Calculated properties

According to r2SCAN+rVV10, Na$_2$TiCl$_6$ [No. 148] has an electron occupation of the 3d subshell per titanium atom of 2.4, an electron occupation of the 3p subshell per chlorine atom of 5.5 and an occupied Cl 3p band center relative to the valence band maximum of -1.48 eV.